Simulation summary

When W2CoSn in P4/nmm, tetragonal is calculated with DFT-r2SCAN, the magnetization M is 0.38 μ_B/atom.

We ran r2SCAN+rVV10 on SrLaMgFeO6 in Cm, monoclinic and found that its formation energy per atom is -2.79 eV/atom.

When CuIn4Nb5O20 in P-1, triclinic is calculated with DFT-r2SCAN (remark: the magnetic order is undecided), the magnetization M is 0.07 μ_B/atom.

We ran DFT-HSE06 on Mg2Ni2Ta2O9 in P-3c1, trigonal (remark: the magnetic order is undecided) and found that its maximum local moment m_max is 1.71 μB, its magnetisation μ0M is 0.00 T and its energy of the lowest non-ferromagnetic order relative to the ferromagnetic state is 0.0 meV per magnetic atom.

When W2Re5Fe6 in R-3m, rhombohedral is calculated with DFT-r2SCAN, the G is 104 GPa and the E is 272 GPa.

When the (31-1) surface of Sc5O7 in C2/m is calculated with r2SCAN+rVV10, the vacuum work function is 1.92 eV.

When the (10-1) Zr5N6 surface in C2/m, monoclinic is calculated with DFT-r2SCAN, the vacuum work function is 2.59 eV.

We ran DFT-HSE06 on Ag2Hg4Ni3F30 in P-3, trigonal and found that its computed Eg (direct) is 3.11 eV.

When Na2CuAs in Cmcm, orthorhombic is calculated with DFT-r2SCAN, the r2SCAN-calculated ε_inf is 9.42.

We ran B3LYP on AuAlS2 in P6_3/mmc, hexagonal and found that its magnetization M is 0.00 μ_B/atom.

We ran DFT-HSE06 on BiCu2SbS4 in Pm, monoclinic and found that its computed band gap Eg is 0.95 eV.

We ran DFT-r2SCAN on spinel trinickel tetrasulfide and found that its formation energy per atom is -0.48 eV/atom. As measured, it has a formation enthalpy of -301.2 kJ/mol (298 K).

When Ca4In7RhO16 in Pm, monoclinic is calculated with DFT-r2SCAN, the incompressibility is 153 GPa.

We ran DFT-r2SCAN on Cs3Cu6Ti2ReTe4Se8 in P1, triclinic and found that its magnetization M is 0.00 μ_B/atom.

We ran DFT-r2SCAN on the (01-12) ScHfRe3Al surface in R3m, rhombohedral and found that its surface formation energy is 2.61 J/m².

When the (10-11) Cd4(BH4)I7 surface in P3m1, trigonal is calculated with r2SCAN+rVV10, the surface formation energy is 0.18 J/m².